DFT results

[r2SCAN] Ta3O7F [Cmmm]: formation energy = -3.10 eV/atom